With Boltzmann equation in the hybrid HSE06, with Si's mass set to 72.6, we obtain for orthorhombic bismuth metasilicate in Cmc21, orthorhombic (temperature: 300, mass of: Si, mass: 72.6) a wave-like tunneling fraction of κ_L at 300 K from the HSE06 Boltzmann transport equation with one element's atomic mass altered of 25.49 %, a 4ph share of the total scattering rate of heat-carrying phonons at 300 K (HSE06 phonon BTE, mass substitution on one element) of 21.9 %, a κ_L-weighted median phonon MFP at 300 K (HSE06 BTE, one element's atomic mass modified) of 3.8 nm, a κ_L along a at 300 K (HSE06 BTE, one element's mass changed) of 1.09 W/m·K, a lattice thermal conductivity along the b axis at 300 K from the Boltzmann transport equation in HSE06 with the atomic mass of one element changed of 1.47 W/m·K and a HSE06 phonon thermal conductivity in the c direction at 300 K from the Boltzmann transport equation with the mass of one atomic species changed of 2.64 W/m·K. Calculations on AlB2 in P6/mmm with phonons alone in r2SCAN, at 300 K yield an electron mean free path λ at 300 K (r2SCAN, with any SOC correction) of 27.3 nm and a phonon contribution to the electrical resistivity at 300 K at the r2SCAN level, with any spin-orbit coupling (SOC) correction included of 3.96 μΩ·cm.